Boltzmann equation in r2SCAN+rVV10 run on ZrTeS [#156] (remark: without scattering by electrons) finished: maximum-to-minimum directional phonon thermal conductivity ratio at 300 K from vdW-corrected r²SCAN = 6.36, κ_lat along the lowest-conductivity axis (T = 300 K, BTE, r²SCAN) = 1.91 W m⁻¹ K⁻¹, average lattice thermal conductivity at 300 K from the Boltzmann transport equation with r2SCAN = 8.74 W m⁻¹ K⁻¹
Boltzmann equation in r2SCAN+rVV10 run on Sn3Te4 [#166] (remark: without scattering by electrons; metallic, and in good metals electrons carry most of the heat; the lattice part leaves out scattering by electrons, so may be too high) finished: maximum-to-minimum directional phonon thermal conductivity ratio at 300 K from vdW-corrected r²SCAN = 4.32, κ_lat along the lowest-conductivity axis (T = 300 K, BTE, r²SCAN) = 0.50 W m⁻¹ K⁻¹
Boltzmann equation in r2SCAN+rVV10 run on BeCdPb2As4 [I-42m] (remark: without scattering by electrons; metallic, and in good metals electrons carry most of the heat; the lattice part leaves out scattering by electrons, so may be too high) finished: maximum-to-minimum directional phonon thermal conductivity ratio at 300 K from vdW-corrected r²SCAN = 1.15, vdW-corrected r2SCAN phonon thermal conductivity κ_ph in the direction of poorest heat conduction at 300 K = 8.79 W m⁻¹ K⁻¹, average lattice thermal conductivity at 300 K from the Boltzmann transport equation with r2SCAN = 9.64 W m⁻¹ K⁻¹
Boltzmann equation in r2SCAN+rVV10 run on AgCu2SbS4 [#121] (remark: without scattering by electrons) finished: maximum-to-minimum directional phonon thermal conductivity ratio at 300 K from vdW-corrected r²SCAN = 1.33, vdW-corrected r2SCAN phonon thermal conductivity κ_ph in the direction of poorest heat conduction at 300 K = 1.06 W m⁻¹ K⁻¹, average lattice thermal conductivity at 300 K from the Boltzmann transport equation with r2SCAN = 1.29 W m⁻¹ K⁻¹
Boltzmann equation in r2SCAN+rVV10 run on Cd5Se4S [#156] finished: maximum-to-minimum directional phonon thermal conductivity ratio at 300 K from vdW-corrected r²SCAN = 1.25, vdW-corrected r2SCAN phonon thermal conductivity κ_ph in the direction of poorest heat conduction at 300 K = 3.84 W m⁻¹ K⁻¹, average frequency-normalised phonon broadening at 300 K from r2SCAN including dispersion interactions = 2.4 %, average lattice thermal conductivity at 300 K from the Boltzmann transport equation with r2SCAN = 4.47 W m⁻¹ K⁻¹
Boltzmann equation in r2SCAN+rVV10 run on Pr4AgTe3 [#65] (remark: without scattering by electrons; metallic, and in good metals electrons carry most of the heat; the lattice part leaves out scattering by electrons, so may be too high) finished: maximum-to-minimum directional phonon thermal conductivity ratio at 300 K from vdW-corrected r²SCAN = 1.04, vdW-corrected r2SCAN phonon thermal conductivity κ_ph in the direction of poorest heat conduction at 300 K = 10.5 W m⁻¹ K⁻¹, average lattice thermal conductivity at 300 K from the Boltzmann transport equation with r2SCAN = 10.73 W m⁻¹ K⁻¹
Boltzmann equation in r2SCAN+rVV10 run on Cu3InTe4 [P-4m2] (remark: without scattering by electrons; metallic, and in good metals electrons carry most of the heat; the lattice part leaves out scattering by electrons, so may be too high) finished: maximum-to-minimum directional phonon thermal conductivity ratio at 300 K from vdW-corrected r²SCAN = 1.5, vdW-corrected r2SCAN phonon thermal conductivity κ_ph in the direction of poorest heat conduction at 300 K = 4.50 W m⁻¹ K⁻¹, average lattice thermal conductivity at 300 K from the Boltzmann transport equation with r2SCAN = 6.01 W m⁻¹ K⁻¹